{"formula": "CsCl-type SiRu", "case": "vanadium substituting for Si, 1 in 16", "xc": "DFT (PBE)", "remark": "doubtful", "density of states within about 0.4 eV of the Fermi level [states/eV per atom]": 0.262, "net spin moment of the cell [μB]": 0.823, "largest spin moment on one atom [μB]": 0.762}
{"formula": "rhodium", "sg": "Fm-3m, cubic", "xc": "DFT (PBE)", "density of states within about 0.4 eV of the Fermi level [states/eV per atom]": 1.427, "shear modulus (Hill average) [GPa]": 156.2, "Young's modulus (Hill average) [GPa]": 391.1, "elastic constant C11 [GPa]": 422.0, "elastic constant C12 [GPa]": 183.1, "elastic constant C44 [GPa]": 187.0, "experiment": "shear modulus = 150 GPa (fcc), Young's modulus = 379.06 GPa (fcc), C11 = 413 GPa (fcc, 300 K), C12 = 194 GPa (fcc, 300 K), C44 = 184 GPa (single crystal)"}
{"formula": "ordered Ta0.5Nb0.5Co3", "sg": "P4/mmm, tetragonal", "xc": "DFT (PBE)", "density of states within about 0.4 eV of the Fermi level [states/eV per atom]": 1.016}
{"formula": "Rb2BiAsO6", "sg": "Fm-3m, cubic", "xc": "DFT (r2SCAN)", "density of states within about 0.4 eV of the Fermi level [states/eV per atom]": 0.400}